{"compound": "CdMg3", "space_group": "Pm-3m", "system": "+2.4% uniaxial strain along [001]", "method": "PBEsol+SOC", "DOS near E_F (about ±0.2 eV) [states/eV per atom]": 0.417, "average v_F [10⁵ m/s]": 10.25}
{"compound": "C40 TaGe2", "method": "DFT (PBE)", "DOS near E_F (about ±0.2 eV) [states/eV per atom]": 0.383}
{"compound": "Re2MoTi", "space_group": "Fm-3m", "system": "-3% biaxial strain in the (110) plane, other dimensions held", "method": "DFT (PBE)", "DOS near E_F (about ±0.2 eV) [states/eV per atom]": 0.394, "average v_F [10⁵ m/s]": 4.106, "strain energy E_s [meV/atom]": 59.80, "mean in-plane stress (negative in compression) [GPa]": -22.53}
{"compound": "In3Ge2", "space_group": "R-3m", "method": "DFT (LDA)", "DOS near E_F (about ±0.2 eV) [states/eV per atom]": 0.449}
{"compound": "γ-Ni", "lab value": "shear modulus = 77 GPa (annealed), Young's modulus = 207 GPa, C11 = 250 GPa (rounded values)", "method": "revPBE", "DOS near E_F (about ±0.2 eV) [states/eV per atom]": 1.731, "average v_F [10⁵ m/s]": 2.717, "near-E_F spin polarization [%]": -79.77, "Hill-averaged shear modulus G_H [GPa]": 88.58, "modulus of elasticity (Hill average) [GPa]": 228.7, "C11 [GPa]": 256.1}
{"compound": "1T-TiSe2", "system": "at 1.5 GPa", "method": "optB88-vdW", "DOS near E_F (about ±0.2 eV) [states/eV per atom]": 0.272, "average v_F [10⁵ m/s]": 3.463}
{"compound": "MoVNbSc", "space_group": "Pm", "system": "+1.5% uniaxial strain along [100]", "method": "DFT (PBE)", "DOS near E_F (about ±0.2 eV) [states/eV per atom]": 1.309, "average v_F [10⁵ m/s]": 2.748, "strain energy E_s [meV/atom]": 1.043, "uniaxial tensile stress (negative in compression) [GPa]": 1.148}
{"compound": "rocksalt VN", "space_group": "Fm-3m", "method": "DFT (r2SCAN)", "DOS near E_F (about ±0.2 eV) [states/eV per atom]": 0.828, "average v_F [10⁵ m/s]": 4.482}
{"compound": "Cr2PAs", "space_group": "Pmn21", "system": "+3% uniaxial strain along [010]", "method": "DFT (PBE)", "remark": "doubtful", "DOS near E_F (about ±0.2 eV) [states/eV per atom]": 0.903, "strain energy E_s [meV/atom]": 5.611}
{"compound": "L12 Pt3Pd", "method": "DFT (PBEsol)", "DOS near E_F (about ±0.2 eV) [states/eV per atom]": 1.756, "average v_F [10⁵ m/s]": 3.093, "Hill-averaged shear modulus G_H [GPa]": 71.28, "modulus of elasticity (Hill average) [GPa]": 196.5, "C11 [GPa]": 334.5, "C12 [GPa]": 236.4}
{"compound": "MnFe2Pd3", "space_group": "Pmmm", "method": "DFT (r2SCAN)", "DOS near E_F (about ±0.2 eV) [states/eV per atom]": 0.527, "near-E_F spin polarization [%]": -49.96, "highest spin magnetic moment among all atomic sites [μ_B]": 3.884}
{"compound": "B2 AlCo", "method": "DFT (PBE)", "DOS near E_F (about ±0.2 eV) [states/eV per atom]": 0.440, "average v_F [10⁵ m/s]": 3.130, "energy per atom referenced to the Pmm2 structure [meV/atom]": -315.6}